We ran binary-encounter-Bethe (BEB) theory on G0W0 levels//ωB97X-D3(BJ) on gaseous SnMe3 (name: trimethyltin) (remark: not checked against measurements) and found that its total electron-impact ionization cross section at 8 eV is 0.0944 Å², its total electron-impact ionization cross section at 10 eV is 0.496 Å², its total electron-impact ionization cross section at 12 eV is 1.39 Å², its total electron-impact ionization cross section at 15 eV is 3.03 Å², its total electron-impact ionization cross section at 20 eV is 6.65 Å² and its total electron-impact ionization cross section at 30 eV is 11.3 Å². We ran binary-encounter-Bethe (BEB) theory on G0W0 levels//ωB97X-D3(BJ) on gaseous BH(NEt2) (name: (diethylamido)hydridoboron) (remark: not checked against measurements) and found that its total electron-impact ionization cross section at 8 eV is 0.0509 Å², its total electron-impact ionization cross section at 10 eV is 0.372 Å², its total electron-impact ionization cross section at 12 eV is 0.878 Å², its total electron-impact ionization cross section at 15 eV is 2.27 Å², its total electron-impact ionization cross section at 20 eV is 5.89 Å² and its total electron-impact ionization cross section at 30 eV is 11.2 Å². We ran binary-encounter-Bethe (BEB) theory on G0W0 levels//ωB97X-D3(BJ) on gaseous FeCp(CO)2 (name: dicarbonyl(cyclopentadienyl)iron) (remark: not checked against measurements) and found that its total electron-impact ionization cross section at 8 eV is 0.0659 Å², its total electron-impact ionization cross section at 10 eV is 0.619 Å², its total electron-impact ionization cross section at 12 eV is 1.50 Å², its total electron-impact ionization cross section at 15 eV is 3.06 Å², its total electron-impact ionization cross section at 20 eV is 7.08 Å² and its total electron-impact ionization cross section at 30 eV is 13.6 Å². We ran binary-encounter-Bethe (BEB) theory on G0W0 levels//ωB97X-D3(BJ) on gaseous InHMe (name: hydrido(methyl)indium) (remark: not checked against measurements) and found that its total electron-impact ionization cross section at 8 eV is 0.137 Å², its total electron-impact ionization cross section at 10 eV is 0.551 Å², its total electron-impact ionization cross section at 12 eV is 1.17 Å², its total electron-impact ionization cross section at 15 eV is 2.25 Å², its total electron-impact ionization cross section at 20 eV is 4.13 Å² and its total electron-impact ionization cross section at 30 eV is 6.52 Å².